Computed values

film of Ti5Sn3 on AlGaN2(000-1) / r2SCAN / specific interface energy γi: 0.22 J m-2
NiSi2(110)/BaB2Se6(001) interface / r²SCAN+rVV10 with HSE06 band edges (remark: this method failed a lab check: a barrier's change between two metals on one substrate) / φBn: 1.25 eV / φBp: 1.34 eV
Im-3m W(100) on Pmn21 Cu2HgSiS4(110) / r²SCAN+rVV10 / minimum interfacial distance: 2.34 Å / interface dipole potential step ΔV: -0.06 eV
O as an interstitial at the interface of NiSi2(110) on Si(110), 1.59×10¹⁴ per cm² / r2SCAN (remark: an idealized interface; this method failed its lab check) / interstitial energy in the silicon interior with respect to the main interface site: 0.04 eV / energy at an interstitial site in the interface with respect to the main interfacial site: 0.00 eV / energy change on moving from the main interface site to an interstitial site in the interior of NiSi2: 1.62 eV
film of CoSn2 on AlAs(110) / r2SCAN / specific interface energy γi: 0.85 J m-2
InOF(101)/AlSb(110) / r²SCAN+rVV10 / interfacial work of separation: 1.52 J m-2 / minimum interfacial distance: 1.75 Å / interface dipole potential step ΔV: 0.11 eV
film of NbAu2 on BAs(110) / r2SCAN / specific interface energy γi: 1.42 J m-2
Tl(0001)/Si2N2O(110) / r²SCAN+rVV10 (remark: this method failed its lab check) / interfacial work of separation: 0.87 J m-2 / adhesion energy Wad (capped at twice the metal's surface energy): 0.87 J m-2 / equilibrium contact angle: 30 degrees